| compound | symmetry | case | functional | remark | surface energy [J/m²] |
|---|---|---|---|---|---|
| AuZn4Ga | P4/mmm | (110) surface, 4.8 Å film | HSE06 | doubtful: it includes the strain energy of another functional's geometry | 0.48 |